[DFT-r2SCAN] β-Y2Si2O7 in C2/m: bulk modulus B = 148 GPa; vs observed: Y2Si2O7 (γ, P21/c): bulk modulus 112 GPa (ceramic)
[DFT-r2SCAN] Mn3Co4Sn in I4/mmm: formation energy per atom = -0.11 eV atom⁻¹
[DFT-r2SCAN] Pd6SnSb in #123, (101) surface plane: surface energy per unit area = 1.23 J m-2
[DFT-r2SCAN] Zr2CBi in P63/mmc, (0001) surface: surface energy per unit area = 1.06 J m-2
[DFT-HSE06] ZnAlAsSe in #31: calculated minimum direct band gap = 2.42 eV, bandgap calculated with spin–orbit coupling (SOC) = 2.35 eV, mass density = 4.44 g/cm3, E_compound − E_competing phases = 5 meV per atom
[DFT-r2SCAN] Ca3Ti2O7 in Cmc21, neutral Ti vacancy, Ti-rich: defect formation enthalpy ΔH_f = 13.98 eV
[DFT-r2SCAN] GdZn in Pm-3m: bulk modulus B = 62 GPa
[derived from a search for surface states (r²SCAN)] Nd2MgTiO6 in P21/c (remark: may differ on a face or cut of like energy; 4f levels left out): fraction of the bulk semilocal band gap retained at the surface = 86 %
[DFT-r2SCAN] chalcopyrite CuGaTe2 in #122: r2SCAN high-frequency relative permittivity = 11.69; vs observed: electronic permittivity 8 (298 K, from refractive index squared)
[DFT-r2SCAN] K2Nb3Se6 in #38: G = 29 GPa, modulus of elasticity in tension = 74 GPa
[HSE06+D3] In3AsSe6 in #2, V_Se⁰: net magnetic moment of the vacancy supercell relative to the pristine supercell = 0.00 μB
[r²SCANh] Li15AgTa16O48 in #2: bandgap calculated with spin–orbit coupling (SOC) = 3.18 eV, mass density = 7.15 g/cm3, E_compound − E_competing phases = 111 meV per atom